First-principles data

With DFT-PBE, we obtain for Hf<sub>2</sub>TiN<sub>3</sub> (I4/mmm, tetragonal) ([110]–[001] shear strain: +4.5%) a mean NN distance of 2.186 Å, a minimum distance from Hf to its nearest neighbors of 2.143 Å and a longest Hf bond length in the first coordination shell of 2.327 Å.
With DFT (LDA), we obtain for ScAlN<sub>2</sub> (P4/mmm, tetragonal) a C<sub>33</sub> of 434.3 GPa and a C<sub>44</sub> of 207.6 GPa.
Calculations on Mn<sub>6</sub>Pt<sub>5</sub>Cu (Pmmm, orthorhombic) with DFT-PBEsol yield a density of states within about 0.4 eV of the Fermi energy of 0.550 states/eV per atom, a DOS spin polarization near E<sub>F</sub> of -22.82 % and a maximum local spin moment of 3.968 Bohr magnetons.
Calculations on BaSrHfTiO<sub>6</sub> (P4/nmm, tetragonal) with CHGNet 0.3.0 (machine-learned potential) yield a mean atomic volume of 13.7 Å³ per atom.
Calculations on TaNbN<sub>2</sub> (Imm2, orthorhombic) with DFT-r2SCAN yield a lattice parameter a of 2.945 Å, a b-axis lattice constant of 11.52 Å, a lattice constant c of 5.101 Å, a mass density of 11.59 g/cc and a mean NN distance of 2.220 Å.
With DFT-PBE, we obtain for NiAg (P4/mmm, tetragonal) a formation energy per atom of 0.29 eV/atom.
With DFT-r2SCAN, we obtain for Li2NbBiO6 (R3) a calculated smallest valence-to-conduction band gap at the same k-point of 1.951 eV.
Calculations on ZnCo (Pm-3m) with DFT (LDA) (remark: without LO-TO splitting) yield a maximum zone-center phonon frequency (no LO-TO splitting) of 283 1/cm.